orthorhombic AgAuCa (space group #44) by r²SCAN → lowest zone-center optical phonon frequency (negative if imaginary) 48.07 cm^-1
monoclinic InN₆ScW₂ (space group #6), (100) biaxial strain, ε = -1% by HSEsol → lowest zone-center optical phonon frequency (negative if imaginary) 57.25 cm^-1
tetragonal Ag₂As₂Ba (space group #123) by PET-MAD-S 1.6 (machine-learned potential) → lowest zone-center optical phonon frequency (negative if imaginary) 67.07 cm^-1
orthorhombic dicobalt carbide (Co₂C) (space group #58) by PET-OMat-S (machine-learned potential) → lowest zone-center optical phonon frequency (negative if imaginary) 123.4 cm^-1